Simulation summary

When hexagonal Si1 Ti1 Zr1 (P6̄2m) is calculated with PET-MAD-S 1.6 (machine-learned potential), the mean atomic volume is 17.8 A^3/atom.

We ran HSE06 hybrid DFT on trigonal Al2 O1 Ti6 (P3̄m1) (in the Ti₆In₂O lattice) and found that its softest optical mode frequency at q = 0 (negative if unstable) is 126.0 1/cm.

We ran rev-vdW-DF2 on monoclinic lutetium oxyfluoride and found that its computed minimum vertical band gap is 4.682 eV.

When ScBi3As4O16 (P2) is calculated with r2SCAN meta-GGA, the relative permittivity εr (electronic contribution, averaged over directions) is 4.687 and the zero-frequency electronic refractive index (directional average) is 2.165.

We ran vdW-DF-cx on hexagonal Cu1 Si2 Y3 Zn3 (P6̄2m) (remark: doubtful: it includes the strain energy of another functional's geometry) and found that its heat of formation is -0.63 eV/atom.

When ScAlN2 (R-3m) (+3% biaxial strain in the (0001) plane) is calculated with PBE0, the computed band gap is 2.25 eV.

We ran MACE-MPA-0 (machine-learned potential) on tetragonal As2 Co2 Zr1 (I4/mmm) and found that its G_VRH is 22.19 GPa, its E_Hill is 63.19 GPa, its stiffness matrix element C11 is 217.0 GPa, its stiffness matrix element C12 is 90.52 GPa, its stiffness matrix element C13 is 115.8 GPa and its stiffness matrix element C33 is 165.7 GPa.

We ran BLYP on rhombohedral Na1 P1 Te2 Zr2 (R3̄m) (remark: doubtful: it includes the strain energy of another functional's geometry) and found that its heat of formation is -1.13 eV/atom.

We ran r²SCAN+D3(BJ) on orthorhombic Br6 N1 O2 Pd1 (Cmmm) (under 1.5 GPa) and found that its mean atomic volume is 23.8 A^3/atom.

We ran HSE06 hybrid DFT on Li2HgPbTe4 (I-42m) and found that its computed band gap is 0.64 eV.

We ran DFT (PBEsol) on trigonal C4 Nb2 Ta1 Ti1 (P3m1) (remark: doubtful: the cell is unstable against strain in DFT) and found that its stiffness matrix element C11 is 238.8 GPa, its stiffness matrix element C12 is 356.8 GPa, its stiffness matrix element C13 is 64.99 GPa, its stiffness matrix element C33 is 356.4 GPa and its stiffness matrix element C44 is 73.72 GPa.

We ran AM05 on orthorhombic ordered Sr₁.₅Ca₀.₅SO (Cmmm) and found that its directionally averaged hole effective mass (harmonic mean) is 0.796 m_e.

When cubic Pb1 Pt1 Zr1 (F4̄3m) is calculated with HSE06 hybrid DFT, the computed minimum vertical band gap is 2.046 eV.

We ran r2SCAN meta-GGA on rhombohedral Be1 Hg4 S1 Se4 (R3m) and found that its mean atomic volume is 26.2 A^3/atom.

When tetragonal Au3 Ca1 Sc2 (P4/mmm) is calculated with rSCAN, the computed band gap is 0.00 eV.

We ran G0W0+BSE on hexagonal strontium telluride (P6₃/mmc) and found that its n(589 nm) with excitonic effects is 2.551. Experiment gives SrTe (Fm-3m) a refractive index of 2.408 (at 589 nm).

When trigonal Pt1 S1 Se3 Sn1 (P3m1) is calculated with HSE06+D3(BJ), the heat of formation is -0.48 eV/atom.

We ran PET-OMat-S (machine-learned potential) on tetragonal Ge1 Ni1 Pd1 (P4/nmm) (+0.5% [110] uniaxial strain) and found that its softest optical mode frequency at q = 0 (negative if unstable) is 91.75 1/cm.

When CaNbP2 (R-3m) is calculated with DFT (PBEsol), the bulk modulus B0 is 103 GPa.

We ran r²SCAN+D3(BJ) on antifluorite magnesium germanide (Fm3̄m) and found that its computed minimum vertical band gap is 1.783 eV. In experiments on Mg2Ge (Fm-3m), the smallest direct gap is 1.64 eV (antifluorite, E0 transition at k = 0, tentative assignment, electroreflectance).

We ran DFT (PBEsol) on rhombohedral Na2 O2 Pd1 (R3̄m) and found that its heat of formation is -0.70 eV/atom.

We ran r2SCAN meta-GGA on AgBS2 (I-42d) (-1% biaxial strain in the (001) plane) and found that its mean atomic volume is 16.0 A^3/atom.

We ran r2SCAN meta-GGA on monoclinic Cu2 Se2 Si1 Te2 Zn1 (C2) and found that its mean atomic volume is 23.7 A^3/atom.

When tetragonal Mg1 O4 Te1 (I4̄) is calculated with HSEsol, the mean atomic volume is 22.3 A^3/atom.